Simulation summary

Crystal; Space group; Theory; Shear modulus [GPa]; Young's modulus [GPa]
RaPr2W2O10; Ccce; r2SCAN meta-GGA; 39; 103
orthorhombic KLi4Eu2P4; Immm; r2SCAN meta-GGA; 32.1; 76
hexagonal Pd2HgSb2; P6_3/mmc; r²SCAN+rVV10; 21; 58
rhombohedral GdTiN2; R-3m; r2SCAN meta-GGA; 145; 355